DFT results

rhombohedral RhS2Te (R-3m, No. 166), (11-20) slab, slab thickness = 8.8 Å
functional: GAM
vacuum work function: 4.8 eV

Ag2CdSiS4 (Pmn21), Tl substituting for Cd, 1 in 4
functional: TASK
net μ_spin per cell: 0.989 μB
largest single-site spin moment (m_max): 0.192 μB

Sb4As2S3 (C2/m)
functional: DFT (PBEsol)
mean nearest-neighbour (NN) distance of sulfur for a coordination number of 5: 2.868 angstrom

monoclinic Ag3KTe2 (C2/m, No. 12), (110) slab, slab thickness = 8.6 Å
functional: MS-B86bl
computed VBM–CBM gap: 1.1 eV

tetragonal Pd5Pt4Zn4 (I4/m, No. 87), (110) slab, slab thickness = 6.8 Å
functional: DFT (r2SCAN)
nearest-neighbor distance averaged over all atoms: 2.575 angstrom
extent of the slab's atomic coordinates along the surface normal: 5.922 angstrom
min. internuclear distance: 2.503 angstrom

tetragonal AlCu2Ta (P4mm, No. 99), (110) slab, slab thickness = 4.0 Å
functional: DFT (r2SCAN)
surface energy σ: 2.0 J m-2

tetragonal Au2Nb (I4/mmm, No. 139), Nb-site Zr, 1/9 substitution
functional: r²SCAN+D3(BJ)-ATM
density of states within about 0.4 eV of the Fermi energy: 0.629 states/eV per atom

monoclinic BaSSe (Cc, No. 9)
functional: PET-OMAD-S+D3(BJ) (machine-learned potential)
cell volume per atom: 29 Å3/atom

monoclinic Al2GaTi2Zn (P2/m, No. 10)
functional: HSE12s
computed VBM–CBM gap: 0.0 eV

monoclinic BiOsSe (P2_1/c, No. 14), (010) slab, slab thickness = 6.4 Å
functional: rev-vdW-DF2
computed VBM–CBM gap: 0.2 eV

triclinic cupric tungstate, Cu-site Ta, 1/4 substitution
functional: DFT (r2SCAN)
remark: not the ground state
density of states within about 0.4 eV of the Fermi energy: 0.170 states/eV per atom
net μ_spin per cell: 0.000 μB
largest single-site spin moment (m_max): 0.000 μB

triclinic Cd2Hg2STe3 (P1, No. 1)
functional: hybrid DFT (HSE06)
computed VBM–CBM gap: 0.7 eV

tetragonal Cl6Cs2CuPd (I4/mmm, No. 139), Cl-site Br (next to 1 Cu), 1/24 substitution
functional: DFT (PBEsol)
density of states within about 0.4 eV of the Fermi energy: 0.220 states/eV per atom

orthorhombic Ge6SiSn (Amm2, No. 38), neutral vacancy on the Ge sublattice (site 1 of 4), 32-atom simulation cell
functional: DFT (r2SCAN)
mean outward displacement of first-shell atoms from the defect site: -0.333 angstrom
largest displacement of a host atom: 0.856 angstrom

monoclinic C6Ta2V3W (C2/m, No. 12), neutral vacancy on the Ta sublattice, 24-atom simulation cell
functional: mBEEF
density of states within about 0.4 eV of the Fermi energy: 0.397 states/eV per atom

hexagonal Sc6Te2Zn (P-62m, No. 189)
functional: PET-OMat-S (machine-learned potential)
lowest Γ-point phonon frequency excluding acoustic modes (imaginary reported as negative): 81.45 cm⁻¹

rhombohedral AlLuMgO4 (R3m, No. 160)
functional: hybrid DFT (HSE06)
cell volume per atom: 11 Å3/atom

monoclinic Co3Fe2MnPt4 (P2/m, No. 10)
functional: DFT (r2SCAN)
remark: doubtful: it includes the strain energy of another functional's geometry
alloy formation enthalpy from the P4/m parent compounds MnPt4Co5 and MnPt4Fe5: -18.27 meV atom⁻¹

trigonal BiO6Ru2 (P-31m, No. 162), neutral vacancy on the Ru sublattice, vs. pure elements, 27 atoms/cell
functional: DFT (LDA)
remark: doubtful: it includes the strain energy of another functional's geometry
formation energy: 3.8 eV

tetragonal AgCuSc4 (P4/mmm, No. 123), (110) slab, slab thickness = 9.1 Å
functional: DFT (PBEsol)
vacuum work function: 3.3 eV

Y8SiBi3Te4 (R-3m)
functional: AM05
density of states within about 0.4 eV of the Fermi energy: 0.373 states/eV per atom

HfTaS2Se2 (Cm), sheet, 1 layer
functional: optB88-vdW
ΔEf: -1.2 eV/atom

LaRuRhAs2 (I-4m2), neutral La vacancy, 25-atom cell
functional: r²SCAN+D3(BJ)
density of states within about 0.4 eV of the Fermi energy: 0.478 states/eV per atom

Ti6Co2NiPd3 (Cmmm)
functional: mBEEF
remark: doubtful: it includes the strain energy of another functional's geometry
ΔEf: -0.5 eV/atom